{"compound": "bare Mo(110) surface relative to amorphous SiO2 with 4.1 OH nm⁻²", "system": "initial uptake of MoCl5 after the inhibitor butyl(dimethylamino)dimethylsilane (100 Pa; a full layer wherever it stays), at 10 Pa precursor", "method": "transition-state theory on rev-vdW-DF2//r2SCAN+rVV10 (no better than guessing on published processes)", "remark": "this method missed its lab check on sticking probabilities; first steps on ideal surfaces, not a film's selectivity; one patch of a glass that a learned potential made; the slab has a lower form; this approach missed its lab check on selectivity; uptake on Mo(110) is rough; uptake on SiO2 is rough", "log10 of the uptake rate on Mo(110) over that on SiO2 (250 °C)": 11.2, "log10 of the uptake rate on Mo(110) over that on SiO2 (400 °C)": 9.7}